Computed values

Formula	Space group	Theory	Remark	Alloy formation enthalpy from the I-4 parent compounds CdGa2S4 and CdAl2S4 [meV/atom]
CdAlGaS4	No. 82	HSE03	doubtful: it includes the strain energy of another functional's geometry	0.471
Cd2Al3GaS8	No. 5	DFT (r2SCAN)	-	0.517